When Nb4VGe (Amm2) is calculated with OFR2, the computed VBM–CBM gap is 0.00 eV.
We ran r2SCAN-L on InYCu4 (F-43m) and found that its computed VBM–CBM gap is 0.00 eV.
We ran DFT (PBEsol) on CaB2C2 (I4/mcm) and found that its computed VBM–CBM gap is 0.38 eV.
We ran r2SCAN meta-GGA on Y2CuZnAs2O2 (P-4m2) (+0.8% biaxial strain in the (110) plane) and found that its computed VBM–CBM gap is 0.00 eV.
We ran PBE0+SOC on scheelite-type BaWO4 (I41/a) and found that its computed VBM–CBM gap is 7.16 eV.
We ran r2SCAN meta-GGA on RhPdAs (P4/nmm) and found that its computed VBM–CBM gap is 0.00 eV.
When Ta2Rh2In (I4/mmm) is calculated with HSE06 hybrid DFT, the computed VBM–CBM gap is 0.00 eV.
When MnPdCuGe2 (I-4m2) is calculated with HSE06 hybrid DFT, the computed VBM–CBM gap is 0.00 eV.